Calculated properties

Within DFT-r2SCAN, a (100)-oriented orthorhombic Ru3Ir surface in Pmmn (6.4 Å film) is found to have a ⟨dNN⟩ of 2.597 Å, a film thickness measured between the outermost atomic centers of 4.199 Å and a minimum distance between any two atoms of 2.588 Å.
monoclinic MnPt2Cu6 in C2/m was studied in DFT-PBEsol (remark: not the ground state), where its net spin moment equals 0.42 μB per atom.
AgCu3 in Imma was studied in HSE12s, where its DOS near EF (about ±0.2 eV) equals 0.233 states/eV per atom.
a (100)-oriented tetragonal RbClF surface in I4/mmm (7.9 Å film) was studied in MS-PBEl, where its E_vac − E_CBM equals 2.23 eV.
a (110)-oriented tetragonal Mg3HfAu4 surface in P4/mmm (9.1 Å film) was studied in r²SCAN+SOC (remark: doubtful: it includes the strain energy of another functional's geometry), where its surface energy σ equals 1.11 J/m2.
a (100)-oriented tetragonal BaCdAsF surface in P4/nmm (8.8 Å film) was studied in DFT-PBEsol, where its calculated lowest direct band-gap energy E_dir equals 0.964 eV.
Within DFT-r2SCAN, N substituting for C in Ni6In2C in P4/mmm (1 in 4) is found to have a DOS near EF (about ±0.4 eV) of 0.649 states/eV per atom.
A neutral Ag vacancy in Ag2PbMnCl6 in R-3 (30-atom cell) was studied in GAM, where its M_tot per cell equals 14 μB and its maximum local spin moment equals 4.505 μB.
tetragonal HfTe4 in P4/mcc was studied in optB88-vdW, where its formation energy per atom equals -0.49 eV atom⁻¹.
Within r²SCAN+rVV10, substitutional O on the F site (OF) (site 3 of 3) in monoclinic Ge2ZrF8 in C2/m (1 in 32) (remark: doubtful: the cells may differ in a second way, such as a distortion that only some of them made, so their differences needn't come from the stated change) is found to have a substitution energy E_sub of 1.74 eV.
Within r²SCAN+D3(BJ), monoclinic Ta4C2SeS3 in Pm is found to have a S–neighbour distance averaged over the 3 closest atoms of 2.480 Å and a Se–neighbour distance averaged over the 3 closest atoms of 2.602 Å.
The (001) surface of CaLaSi2 in Cmcm (6.6 Å film) was studied in DFT-HSE06, where its DOS near EF (about ±0.2 eV) equals 0.318 states/eV per atom.
Within optB88-vdW, BaMgCu2 in R-3m is found to have a DOS near EF (about ±0.4 eV) of 0.524 states/eV per atom.
a (010)-oriented orthorhombic HfAuN surface in Pmmn (10.1 Å film) was studied in r²SCAN+SOC, where its surface energy σ equals 1.61 J/m2.
Within DFT-PBEsol, a (010) film of Sr2Ag2Ge (about 12 Å thick (on the ordered crystal's own axes), with Zn for the outermost Ag) is found to have a ⟨dNN⟩ of 2.871 Å, a thickness between the outermost atoms of 10.62 Å and a distance from a substituent to the closest unsubstituted atom of the slab of 2.572 Å.
monoclinic SiGe3S4 in Cm was studied in r²SCAN+D3(BJ), where its mixing energy relative to SiS and GeS in the Cmc21 structure equals -0.150 meV per atom.
Within DFT-r2SCAN, a sheet of Mo2STe3 (remark: doubtful) is found to have an E_vac − E_CBM of 4.27 eV.
A neutral vacancy on the O sublattice (VO) (site 3 of 4) in monoclinic La4RhO7 in C2/m (36-atom cell, from the pure elements) was studied in DFT-PBEsol, where its formation enthalpy equals 3.14 eV.
Within PET-OMAD-S (machine-learned potential), a (100)-oriented orthorhombic Ba6Au2Al surface in Fmmm (5.7 Å film) is found to have a surface energy σ of 0.29 J/m2.
a (10-11)-oriented trigonal Cu4Al surface in P-3m1 (9.0 Å film) was studied in HSE12s, where its workfunction equals 4.27 eV.
Substitutional Cl on the O site (ClO) (next to 2 Ir and 1 W) in orthorhombic IrWO5 in Amm2 (1 in 20) was studied in HSEsol, where its DOS near EF (about ±0.4 eV) equals 0.151 states/eV per atom.
Within r²SCAN+rVV10, a neutral vacancy on the Te sublattice (VTe) (next to 6 Pb) in tetragonal Pb3SnSe2Te2 in P4mm (32-atom cell) is found to have an average outward displacement of the defect's nearest neighbors of -0.160 Å and a maximum atomic displacement in the host lattice of 0.301 Å.
Within DFT-PBEsol, a (100)-oriented tetragonal LaPtAlSi2 surface in I4mm (6.5 Å film) is found to have a surface energy σ of 1.22 J/m2.
cubic BaCaY4O8 in F-43m was studied in DFT-r2SCAN, where its shear sound speed (polycrystalline) equals 2.911 km s⁻¹ and its Debye temperature from elastic constants equals 380.7 K.
Within HSE06@PBE, a sheet of orthorhombic Sb4S3Se3 in Pmc21 (2 layers) (remark: doubtful) is found to have an IP of 5.63 eV.
Substitutional P on the Se site (PSe) (site 1 of 4) in 6R-TaSe2 (1 in 16) was studied in DFT-r2SCAN (remark: doubtful: the cells may differ in a second way, such as a distortion that only some of them made, so their differences needn't come from the stated change), where its DOS near EF (about ±0.4 eV) equals 0.488 states/eV per atom.
trigonal Pd2SnSe3 in P-3 was studied in mBEEF, where its DOS near EF (about ±0.4 eV) equals 0.478 states/eV per atom.
Within mBJ, Cu3PS2Se2 in Pmn21 is found to have a calculated largest Eg near the Fermi energy of 1.014 eV and a calculated E_LUMO − E_HOMO of 1.014 eV.
Within DFT-r2SCAN, rhombohedral VTa2NbC4 in R-3m is found to have a cell length a of 3.118 Å and a cell parameter along the c axis of 30.33 Å.
Within DFT-PBEsol, HfMoCN in P31m is found to have a formation energy per atom of -0.60 eV atom⁻¹.
Within PET-MAD-S 1.6+D3(BJ) (machine-learned potential), triclinic Mg2Cd3Hg3Se2Te6 in P1 is found to have a V/N of 32.8 Å^3/atom.
Within MVS, the (001) surface of TiW2 in I4/mmm (19.0 Å film) is found to have a workfunction of 3.99 eV.